First-principles data

1. Sn2GeSi5 (P3m1): TPSS DOS within ~0.2 eV of EF 0.086 states/eV per atom
2. MgIn₃ (I4/mmm), using the TiIn₃ cell parameters: r²SCAN+rVV10 DOS within ~0.2 eV of EF 0.345 states/eV per atom, Fermi velocity averaged over the Fermi surface 14.32 10⁵ m/s
3. Ga₃AlAs₃Sb (R3m), +3.6% shear deformation between [0001] and [1-100]: GFN1-xTB (tight binding) (remark: without LO-TO splitting) maximum zone-center phonon frequency (no LO-TO splitting) 327 cm^-1
4. BaOsO3 (Pm-3m), at 8 GPa: CHGNet 0.3.0 (machine-learned potential) average volume per atom 12.9 Å³ per atom
5. Sc₃In₃ZrSe₈ (R-3m): r²SCAN average volume per atom 26.7 Å³ per atom
6. TiSi3C4 (P3m1), +0.8% uniaxial strain along [0001]: PBEsol+DMFT long-time d-shell moment in the paramagnet (maximum over sites) 0.000 Bohr magnetons, maximum instantaneous local moment of a d shell 1.468 Bohr magnetons
7. Cu₂ScAlSe₄ (I-42m): PET-OMat-S (machine-learned potential) elastic constant C44 22.03 GPa, Poisson's ratio from the Hill-averaged bulk and shear moduli 0.373
8. Zr3SeS2H3Cl3 (Cm): HSE06+D3(BJ) highest Gamma-point phonon wavenumber of the calculated cell 1440 cm^-1, mixing enthalpy with respect to R3m ZrSHCl and R3m ZrSeHCl 0.904 meV/atom
9. YNiB2 (Amm2), at 6 GPa: DFT-LDA DOS within ~0.2 eV of EF 0.698 states/eV per atom, Fermi velocity averaged over the Fermi surface 2.573 10⁵ m/s
10. CsZnAs (P4/nmm): GGA-PBEsol theoretical E_gap 0.00 eV
11. Hf₂Ta₂CN₃ (Pmmm): PET-MAD-S 1.6 (machine-learned potential) (remark: without LO-TO splitting) maximum zone-center phonon frequency (no LO-TO splitting) 654 cm^-1
12. Ca₂ZnNi₂ (Immm): vdW-DF-cx average volume per atom 18.6 Å³ per atom